Calculated properties

| Formula | Symmetry | Case | Theory | Remark | Result | observed |
|---|---|---|---|---|---|---|
| Ta₂NbV₃Mn₆ | Cmmm, #65 | +3% biaxial strain in the (010) plane, other dimensions held | BLYP | - | density of states N(E) averaged over approximately EF ± 0.4 eV 0.575 states/eV per atom | - |
| calcium fluoride (CaF₂) | Fm-3m, #225 | - | LDA | - | enthalpy of formation -4.20 eV atom⁻¹ | formation enthalpy = -1215 kJ/mol, or -4.198 eV/atom (fluorite, 298 K) |
| Al₇NP₃As₃ | R3m, #160 | - | GGA-PBEsol | doubtful: the gap is so narrow that the bands may be inverted | hole effective mass (harmonic mean over directions) 0.270 m0 | - |
| alpha-TeO2 | P41212 | -2% biaxial strain in the (110) plane | r²SCAN | - | cell length a 4.800 angstrom; lattice parameter c 7.549 angstrom; theoretical density 6.095 g/cm³; avg. NN distance rNN 1.888 angstrom; shortest bond length from O to its first coordination sphere 1.887 angstrom; largest O–ligand distance in the first coordination shell 2.128 angstrom | unstrained TeO2 (tetragonal, P41212): a = 4.812, c = 7.615 Å (powder, XRD Rietveld refinement); unstrained TeO2 (α (paratellurite), P41212): density = 6 g/cm³ (single crystal) |
| LiAg₂Ge | Fm-3m, #225 | - | HSE | - | calculated energy gap 0.00 eV | - |
| BAl₃SbAs₃ | P3m1, #156 | - | GGA-PBEsol | - | Debye temperature from elastic constants 344.6 K | - |
| B₄AlSb₃As₂ | Imm2, #44 | +2.25% uniaxial strain along [001] | AM05 | - | density of states N(E) averaged over approximately EF ± 0.2 eV 0.088 states/eV per atom | - |
| ScGa3InN5 | Imm2 | - | GGA-PBEsol | doubtful: the cell and its end members may not have kept one structure | energy of mixing ΔE_mix (reference states: Sc₄InN₅ and Ga₄InN₅, both in space group Immm) 24.77 meV per atom | - |
| CaMg2Bi2 | P-3m1 | +0.75% biaxial strain in the (0001) plane | GGA-PBEsol | without LO-TO splitting | top zone-centre optical mode 231 1/cm | - |
| NiAlP | F-43m, #216 | - | HSE | doubtful: it includes the strain energy of another functional's geometry | enthalpy of formation -0.61 eV atom⁻¹ | - |
| Zr2Ni2GeSi | P4mm | - | GGA-PBEsol | - | single-crystal elastic constant C33 302.0 GPa; single-crystal elastic constant C44 89.15 GPa; Drude plasma energy ħω_p averaged over directions 2.915 eV; in-plane Drude plasma frequency 3.199 eV; c-axis Drude plasma frequency 2.242 eV; ⟨ρλ⟩ (orientational average) 17.68 10⁻¹⁶ Ω m² | - |
| Nb₄Rh₄Sn₃Sb | P-43m, #215 | - | HSE | - | density of states N(E) averaged over approximately EF ± 0.4 eV 0.721 states/eV per atom | - |